## CsScTe2 [Ama2]
B3PW91 results
theoretical electronic band gap: 2.70 eV